According to ωB97M-V/C-PCM//B3LYP-D4 with no outer waters and a literature proton hydration energy, the aqueous half-reaction [RuF5(H2O)]⁻ + e⁻ ⇌ [RuF5(H2O)]²⁻ (remark: the same calculation in ωB97M-V/SMD missed its lab check) has a standard-state reduction potential referenced to SHE of 0.36 V.

According to ωB97M-V/C-PCM//B3LYP-D4 with no outer waters and a literature proton hydration energy, the aqueous half-reaction [Cu(C2H6O7P2)(H2O)3] + e⁻ ⇌ [Cu(C2H6O7P2)(H2O)]⁻ + 2 H2O (ligand, in any protonation state: 1-hydroxyethane-1,1-diphosphonate) (remark: the same calculation in ωB97M-V/SMD missed its lab check) has a standard-state reduction potential referenced to SHE of 0.35 V.

At the LC-ωPBE-D3(BJ)/SMD//B3LYP-D4 with no outer waters level, the aqueous half-reaction [SbCl(OH)5]⁻ + 2 H⁺ + 2 e⁻ ⇌ [SbCl(OH)3]⁻ + 2 H2O (remark: the same calculation in ωB97M-V/SMD missed its lab check; the method's mean absolute error on like measurements is 0.44 V) shows a standard-state reduction potential referenced to SHE of 0.56 V.

At the ωB97M-V/SMD//B3LYP-D4 with 12 explicit outer waters level, the aqueous half-reaction [Sn(OH)4(H2O)2] + 2 H⁺ + 2 e⁻ ⇌ [Sn(OH)2(H2O)] + 3 H2O (remark: the method's mean absolute error on like measurements is 0.19 V) shows a standard-state reduction potential referenced to SHE of 0.05 V.

At the ωB97M-V/C-PCM//B3LYP-D4 with no outer waters and a literature proton hydration energy level, the aqueous half-reaction [RuF4(H2O)2]⁻ + e⁻ ⇌ [RuF4(H2O)2]²⁻ (remark: the same calculation in ωB97M-V/SMD missed its lab check) shows a standard-state reduction potential referenced to SHE of -1.19 V.

According to PBE0-D3(BJ)/SMD//B3LYP-D4 with 12 explicit outer waters, the aqueous half-reaction [WO2(OH)(H2O)3]⁺ + e⁻ ⇌ [WO(OH)3(H2O)2] (remark: the method's mean absolute error on like measurements is 0.19 V) has a standard-state reduction potential referenced to SHE of -0.53 V.

At the ωB97M-V/SMD//B3LYP-D4 with no outer waters and a literature proton hydration energy level, the aqueous half-reaction [MoCl3(OH)(H2O)2] + e⁻ ⇌ [MoCl3(OH)(H2O)2]⁻ (remark: this method missed its lab check; the method's mean absolute error on like measurements is 0.49 V) shows a standard-state reduction potential referenced to SHE of 0.29 V.

According to PBE0-D3(BJ)/SMD//B3LYP-D4 with 12 explicit outer waters, the 1e⁻ reduction of aqueous [RuF3(H2O)3]⁺ (remark: the method's mean absolute error on like measurements is 0.19 V) has a standard-state reduction potential referenced to SHE of 1.04 V.

At the PBE0-D3(BJ)/SMD//B3LYP-D4 with no outer waters and a literature proton hydration energy level, the aqueous half-reaction [CrCl(H2O)5]²⁺ + e⁻ ⇌ [CrCl(H2O)4]⁺ + H2O (remark: the same calculation in ωB97M-V/SMD missed its lab check; the method's mean absolute error on like measurements is 0.38 V) shows a standard-state reduction potential referenced to SHE of 0.23 V.

At the ωB97M-V/SMD//B3LYP-D4 with 12 explicit outer waters level, the aqueous half-reaction [RuO2F2(H2O)2] + 2 e⁻ ⇌ [RuF2(OH)4]²⁻ (remark: the method's mean absolute error on like measurements is 0.19 V) shows a standard-state reduction potential referenced to SHE of 1.21 V.

At the PBE0-D3(BJ)/SMD//B3LYP-D4 with 12 explicit outer waters level, the 1e⁻ reduction of aqueous [RuF(OH)2(H2O)3]⁺ (remark: the method's mean absolute error on like measurements is 0.19 V) shows a standard-state reduction potential referenced to SHE of 0.70 V.

According to r²SCAN-D4/SMD//B3LYP-D4 with no outer waters, the electrochemical reduction of [TeO(OH)5]⁻(aq) to [TeO2(OH)]⁻(aq) + 3 H2O by 2 e⁻ and 2 H⁺ (remark: the same calculation in ωB97M-V/SMD missed its lab check; the method's mean absolute error on like measurements is 0.26 V) has a standard-state reduction potential referenced to SHE of 0.88 V.

At the PBE0-D3(BJ)/SMD//B3LYP-D4 with 12 explicit outer waters level, the aqueous half-reaction [Au(OH)2(H2O)2]⁺ + 2 H⁺ + 2 e⁻ ⇌ [Au(H2O)2]⁺ + 2 H2O (remark: the method's mean absolute error on like measurements is 0.19 V) shows a standard-state reduction potential referenced to SHE of 1.29 V.

According to ωB97M-V/SMD//B3LYP-D4 with no outer waters and a literature proton hydration energy, the aqueous half-reaction [SeO2(OH)2] + 2 e⁻ ⇌ [SeO3]²⁻ + H2O (remark: this method missed its lab check; the method's mean absolute error on like measurements is 0.49 V) has a standard-state reduction potential referenced to SHE of 0.70 V.

According to r²SCAN-D4/SMD//B3LYP-D4 with 12 explicit outer waters, the aqueous half-reaction [CrO2Cl2(OH)]⁻ + H2O + 3 H⁺ + 3 e⁻ ⇌ [CrCl2(OH)2(H2O)2]⁻ (remark: the method's mean absolute error on like measurements is 0.30 V; a species often fell apart among outer waters) has a standard-state reduction potential referenced to SHE of 1.10 V.

At the r²SCAN-D4/SMD//B3LYP-D4 with no outer waters and a literature proton hydration energy level, the aqueous half-reaction [VF4(H2O)2]⁻ + e⁻ ⇌ [VF4(H2O)2]²⁻ (remark: the same calculation in ωB97M-V/SMD missed its lab check; the method's mean absolute error on like measurements is 0.26 V) shows a standard-state reduction potential referenced to SHE of -2.19 V.

According to ωB97M-V/SMD//B3LYP-D4 with 12 explicit outer waters, the aqueous half-reaction [Au(OH)(H2O)3]²⁺ + 2 e⁻ ⇌ [Au(OH)(H2O)] + 2 H2O (remark: the method's mean absolute error on like measurements is 0.19 V) has a standard-state reduction potential referenced to SHE of 1.25 V.

According to PBE0-D3(BJ)/SMD//B3LYP-D4 with 12 explicit outer waters, the aqueous half-reaction [FeF3(H2O)3] + e⁻ ⇌ [FeF3(H2O)3]⁻ (remark: the method's mean absolute error on like measurements is 0.19 V) has a standard-state reduction potential referenced to SHE of 0.37 V.

At the PBE0-D3(BJ)/SMD//B3LYP-D4 with no outer waters level, the aqueous half-reaction [MoO3F2(H2O)]²⁻ + H⁺ + e⁻ ⇌ [MoOF2(OH)3]²⁻ (remark: the same calculation in ωB97M-V/SMD missed its lab check; the method's mean absolute error on like measurements is 0.38 V) shows a standard-state reduction potential referenced to SHE of -0.02 V.

At the ωB97M-V/SMD//B3LYP-D4 with 12 explicit outer waters level, the aqueous half-reaction [MoOF5(OH)]²⁻ + H⁺ + e⁻ ⇌ [MoOF5]²⁻ + H2O (remark: the method's mean absolute error on like measurements is 0.19 V) shows a standard-state reduction potential referenced to SHE of 1.65 V.

At the ωB97M-V/SMD//B3LYP-D4 with 12 explicit outer waters level, the aqueous half-reaction [MoO3Cl2(H2O)]²⁻ + H⁺ + e⁻ ⇌ [MoO2Cl2(OH)]²⁻ + H2O (remark: the method's mean absolute error on like measurements is 0.19 V) shows a standard-state reduction potential referenced to SHE of 0.07 V.

At the LC-ωPBE-D3(BJ)/SMD//B3LYP-D4 with no outer waters and a literature proton hydration energy level, the aqueous half-reaction [FeCl3(H2O)3] + e⁻ ⇌ [FeCl3(H2O)2]⁻ + H2O (remark: the same calculation in ωB97M-V/SMD missed its lab check; the method's mean absolute error on like measurements is 0.44 V) shows a standard-state reduction potential referenced to SHE of 1.04 V.

At the ωB97M-V/SMD//B3LYP-D4 with no outer waters and a literature proton hydration energy level, the aqueous half-reaction [IrCl4(H2O)2] + e⁻ ⇌ [IrCl4(H2O)2]⁻ (remark: this method missed its lab check; the method's mean absolute error on like measurements is 0.49 V) shows a standard-state reduction potential referenced to SHE of 1.72 V.

At the LC-ωPBE-D3(BJ)/SMD//B3LYP-D4 with no outer waters and a literature proton hydration energy level, the aqueous half-reaction [Co(C6H5N3)(H2O)5]³⁺ + e⁻ ⇌ [Co(C6H5N3)(H2O)5]²⁺ (ligand, in any protonation state: benzotriazole) (remark: the same calculation in ωB97M-V/SMD missed its lab check; the method's mean absolute error on like measurements is 0.44 V) shows a standard-state reduction potential referenced to SHE of 2.41 V.